[PET-MAD-S 1.6 (machine-learned potential)] Mg5ZnO6 (space group C2/m), -1% biaxial strain in the (001) plane: energy relative to the unstrained structure = 2.290 meV per atom, average in-plane stress (tensile positive) = -3.991 GPa
[SevenNet-0 (machine-learned potential)] NbMoO5 (space group Amm2), -1% uniaxial strain along [001]: energy relative to the unstrained structure = 0.852 meV per atom, uniaxial stress (+ tensile, − compressive) = -1.934 GPa